compound  system  functional  remark  base-10 logarithm of the per-site net rate in s⁻¹ at 150 °C, assuming no competing reactions  base-10 logarithm of the per-site net rate in s⁻¹ at 250 °C, assuming no competing reactions  base-10 logarithm of the per-site net rate in s⁻¹ at 350 °C, assuming no competing reactions
amorphous HfO₂ film surface with an areal OH density of 6.7/nm²  reaction O-H* + HfCpCl3 → O-HfCl3* + CpH (HfCpCl3 = trichloro(cyclopentadienyl)hafnium) at a full inhibitor layer of acetylacetone (enol) (bound by Hacac + OH* → C5H7O2* + H2O; 3.3 per nm²), 1.19 nm² cell, gas at 10 Pa  transition-state theory on HSE06-D3(BJ)//r2SCAN+rVV10  not checked against measurements; a surface atom is drawn up, over an unknown barrier; an unconfirmed saddle; one patch of a glass that a learned potential made; with estimated vibrations  -22.1  -18.3  -15.7